amorphous In-Ga-Zn oxide (In:Ga:Zn = 3:1:2), O atom (bonded to 3 In and 1 Zn; 3.30 Å from the defect) at interstitial H (charge +1; as a hydroxyl; nearest metals In at 2.6 Å, In at 2.7 Å, In at 2.8 Å, Ga at 2.8 Å and In at 2.9 Å) | LAK on r2SCAN geometries (remark: such values missed their lab check; a learned potential made the glass) | ¹⁷O quadrupolar coupling constant C_Q -0.99 MHz